[r2SCAN ΔSCF on r2SCAN+rVV10 geometries] bare hexagonal La2O3(0001), O atom (bonded to H and C, and to La of the surface; donating an H bond to O) of intact adsorbed MeOH, coverage 0.83 per nm² (remark: its lab check passed, but had no case like this; the substrate's O line converged slowly; at best metastable, as a reacted form is lower): O 1s initial-state shift vs. the substrate line = 1.93 eV
[r2SCAN ΔSCF on r2SCAN+rVV10 geometries] (001) facet of monoclinic-phase HfO2, fluorinated to 7.6 bridging F per nm², O atom (bonded to C) of intact adsorbed CO, θ = 0.95 nm⁻² (remark: not checked against measurements; one of several forms of this termination; the surface is metastable, as it has a lower form): initial-state contribution to the O 1s core-level shift relative to O bonded to C in gas-phase CO = 1.36 eV
[r2SCAN ΔSCF on r2SCAN+rVV10 geometries] hydroxylated α-Al2O3(0001), with 15.3 bridging OH per nm², O atom (in C4H10AlO3; bonded to 2 O) of the adsorbed product of the step O-AlEt2* + O3 → O-AlEt(CH2CH2-OOOH)* (earlier: AlEt3 monomer binds at O-H and loses Et as C2H6), coverage 0.73 per nm² (remark: its lab check passed, but had no case like this; the product may have lower forms): O 1s initial-state shift vs. the substrate line = 4.94 eV
[r2SCAN ΔSCF on r2SCAN+rVV10 geometries] silanol-terminated SiO2 (α-cristobalite, (101) face) with 4.9 single ≡Si–OH sites per nm², O atom (in CrHO3; bonded to H and Cr; accepting an H bond from O, donating an H bond to O) of the adsorbed product of the step O-CrO2Cl* + H2O → O-CrO2(OH)* + HCl (earlier: CrO2Cl2 binds at O-H and loses Cl as HCl), θ = 0.61 nm⁻² (remark: its lab check passed, but had no case like this; the product may have lower forms): O 1s initial-state shift vs. the substrate line = 0.63 eV
[r2SCAN ΔSCF] monoclinic zirconium dioxide, Sr–N complex (Sr_Zr–N_O), charge +3, on the O site with 3 Zr at 2.05 to 2.16 Å, atom: O with 1 N at 1.27 Å, 2 Zr at 2.27 to 2.60 Å and 1 Sr at 2.41 Å, 1.3 Å from the defect (remark: such values missed their lab check): initial-state term of ΔEB(O 1s) (defective minus perfect crystal, same site) = 4.50 eV
[PBEsol ΔSCF on HSE06 geometries] all-amorphous ZrO2-on-Al2O3 stack, O atom (bonded to 4 Zr at 2.18 to 2.44 Å; 4.6 Å from the defect's centre; 5.4 Å into the amorphous ZrO2 from the other interface) at an O vacancy (charge +1; spin moment 1 μB; 5.6 Å into the amorphous ZrO2 from the interface) in a stack (remark: atoms' shifts narrowly missed their lab check; one small model of the interface; includes a wider rearrangement of the stack): initial-state term of ΔEB(O 1s) relative to the same atom in the defect-free model = 0.10 eV, final-state component of the O 1s CLS vs. the same atom in the defect-free cell = -0.01 eV
[r2SCAN ΔSCF on r2SCAN+rVV10 geometries] clean (110) surface of InAs, O atom (in ClMoO2; bonded to Mo, and to In of the surface; one of 2 alike) of the adsorbed product of the step MoO2Cl2 → MoO2Cl* + Cl*, θ = 0.64 nm⁻² (remark: not checked against measurements; the product may have lower forms): initial-state contribution to the O 1s core-level shift relative to O bonded to Mo in gas-phase MoO2Cl2 = -0.08 eV
[r2SCAN ΔSCF on r2SCAN+rVV10 geometries] CH3–Si(111) with 100% coverage of the atop sites, O atom (in HO2Ru; bonded to Ru) of reacted RuO4 (split into HORu (with H from the slab, on C) and 3 × O (on Si)), θ = 0.87 nm⁻² (remark: not checked against measurements; other products may be lower): initial-state contribution to the O 1s core-level shift relative to O bonded to Ru in gas-phase RuO4 = -3.19 eV
[r2SCAN ΔSCF on r2SCAN+rVV10 geometries] OH/NH-terminated β-Si3N4(0001) with 6.0 OH nm⁻² and 6.0 NH nm⁻², O atom (bonded to N and Si of the surface; accepting an H bond from O) of adsorbed atomic O, θ = 0.67 nm⁻² (remark: not checked against measurements; the surface is metastable, as it has a lower form; a bond of the surface opens): initial-state O 1s chemical shift referenced to O bonded to 2 H atoms in the free H2O molecule = 2.02 eV
[r2SCAN ΔSCF on r2SCAN+rVV10 geometries] bare θ-TaN(0001), ending in Ta, O atom (in C6MoO6; bonded to C; one of 2 alike) of reacted Mo(CO)6 (split into C5MoO5 (on Ta) and CO (on Ta)), θ = 1.12 nm⁻² (remark: not checked against measurements; the surface is metastable, as it has a lower form; other products may be lower): initial-state part of the O 1s shift (relative to O bonded to C in gaseous hexacarbonylmolybdenum, after adding the adsorbate-free surface's work function) = 0.21 eV
[r2SCAN ΔSCF on r2SCAN+rVV10 geometries] bare anatase TiO2(101), O atom (bonded to Ru; one of 2 alike) of intact adsorbed RuO4, coverage 0.86 per nm² (remark: its lab check passed, but had no case like this): O 1s initial-state shift vs. the substrate line = 2.74 eV
[r2SCAN ΔSCF on r2SCAN+rVV10 geometries] dimerized Ge(100) (2×1) with a monolayer of H, one on each dimer atom, O atom (in HO3; bonded to H and O) of reacted O3 (turned into HO3 (with H from the slab, on Ge)), θ = 0.78 nm⁻² (remark: not checked against measurements; other products may be lower): initial-state term of ΔEB(O 1s) relative to O bonded to O in gaseous O3 = -1.58 eV